formula & space group & system & method & remark & result \\
\hline
Sr3NbTi2O9 & P4/mmm & - & DFT-PBEsol & doubtful & density of states within about 0.4 eV of the Fermi level 0.180 states/eV per atom \\
As & #64 & - & DFT (LDA) & - & density of states within about 0.4 eV of the Fermi level 0.133 states/eV per atom \\
Ta4NbCr3C4 & #6 & applied [001]–[010] shear of +3.6% & DFT-r2SCAN & - & density of states within about 0.4 eV of the Fermi level 0.535 states/eV per atom; energy relative to the unstrained cell 8.270 meV/atom; shear stress 5.953 GPa \\
W3ReS4Se4 & #156 & external pressure of 4 GPa & rSCAN & - & density of states within about 0.4 eV of the Fermi level 0.216 states/eV per atom \\